First-principles data

silicon carbide (SiC) [#186], hafnium occupying the silicon site at a triple Shockley fault with (5,3) stacking on the (0001) plane, 4H, Zhdanov sequence towards the Si face, q = 0 by r2SCAN (VASP) (remark: not checked against measurements) => E_seg (site nearest the SF plane vs. bulk k site, negative = bound) 0.195 eV, segregation energy at the most favorable site near the fault (relative to the bulk cubic site, negative if bound) 0.012 eV
indium nitride (InN) [#186], substitutional Zn solute on the In site at the (0001) deformation fault (I2), net charge -1 e by HSE06 on r2SCAN geometries (remark: not checked against measurements) => dopant segregation energy at the site closest to the fault plane, taken from the side of the polar fault with the lower dopant energy, negative values meaning segregation is favored 0.090 eV, dopant segregation energy at the most favorable site near the fault, taken from the side of the polar fault with the lower dopant energy, negative values meaning segregation is favored -0.003 eV
Nb [Im-3m], Ti on Nb's site at the coherent twin boundary on (112), after sliding sideways from the ideal structure by r2SCAN (remark: not checked against measurements) => E_seg at the site nearest the fault plane, negative for binding -0.116 eV
germanium (Ge) [#227], substitutional As on the Ge site at the (111) extrinsic stacking fault, 0 charge state, its own carrier present, heavy-doping regime by PBEsol on rescaled r2SCAN geometries (VASP) (remark: not checked against measurements) => E_seg at the site nearest the fault plane, negative for binding 0.008 eV, E_seg at the most stable site near the fault, negative for binding -0.033 eV
GaN [P63mc], Sn on Ga's site at the I1 stacking fault on (0001), charge +1 by r2SCAN (remark: not checked against measurements) => dopant segregation energy at the site closest to the fault plane, taken from the side of the polar fault with the lower dopant energy, negative values meaning segregation is favored 0.013 eV, dopant segregation energy at the most favorable site near the fault, taken from the side of the polar fault with the lower dopant energy, negative values meaning segregation is favored -0.001 eV
AlN [P63mc], C on Al's site at the I2 stacking fault on (0001), charge +1 by HSE06 on r2SCAN geometries (remark: not checked against measurements) => dopant segregation energy at the site closest to the fault plane, taken from the side of the polar fault with the lower dopant energy, negative values meaning segregation is favored 0.416 eV, dopant segregation energy at the most favorable site near the fault, taken from the side of the polar fault with the lower dopant energy, negative values meaning segregation is favored 0.011 eV
W in place of one Pt atom 2.3 Å below the Pt(111) surface by RPBE on rescaled rev-vdW-DF2 geometries (remark: the same calculation in rev-vdW-DF2 missed its lab check on pure metals; reference state: run without spin, though it may be magnetic) => energy of the impurity at this site relative to the same kind of site 4.6 Å deep (negative means more stable here) -0.16 eV
ruthenium (Ru) [#194], chromium on a ruthenium site at a coherent twin boundary (CTB) on (101̄1) by PBEsol on r2SCAN geometries (remark: not checked against measurements; this method finds another magnetic state) => segregation energy at the smaller site in the fault plane (negative = bound) -0.271 eV
nickel monoaluminide (NiAl) [#221], substitutional Pd on the Al sublattice at an anti-phase boundary on (110), 1/2[11̄1] translation, with the structure then moved off ideal parallel to the fault plane by RPBE on r2SCAN geometries (remark: not checked against measurements; the reference site may not be converged) => E_seg at the site nearest the fault plane, negative for binding -0.224 eV
C in place of one Ti atom in the top plane of the Ti(0001) surface, C relaxes off the site by rev-vdW-DF2 (remark: this method missed its lab check on pure metals; magnetic, but relaxed without spin; a whole plane shifted sideways, so it may depend on the slab's size; reference state: metastable, as a structure with a displaced host atom lies over 1 eV lower) => energy of the impurity at this site relative to the same kind of site 4.5 Å deep (negative means more stable here) -1.38 eV
ZnO [P63mc], Mn on Zn's site at the prismatic stacking fault on (11-20), with a shift of 1/2[1-101], charge 0 by r2SCAN (remark: not checked against measurements) => E_seg at the site nearest the fault plane, negative for binding -0.072 eV
gallium antimonide (GaSb) [#216], zirconium replacing gallium at the intrinsic stacking fault on the (111) plane, net charge +1 e by r2SCAN (remark: not checked against measurements) => dopant segregation energy at the site closest to the fault plane, taken from the side of the polar fault with the lower dopant energy, negative values meaning segregation is favored -0.169 eV